Computed values

barium platinum telluride (BaPt₂Te₃) (P4₁2₁2); PBE; crystallographic density Dx: 7.495 g/cm^3; nearest-neighbor distance averaged over all atoms: 2.744 Å; unit-cell parameter a: 7.623 Å; c lattice constant: 13.88 Å; mean first-shell distance at the Te site: 2.619 Å
lithium tetrathiophosphate (I4̄2m), under an applied pressure of 2.5 GPa; PBE; V/N: 18.7 Å3/atom
Hf2ZrTiO8 (Amm2); PBE; theoretical Eg^dir: 2.873 eV
Al3Se2S, sheet; LDA; E_vac − E_VBM: 6.06 eV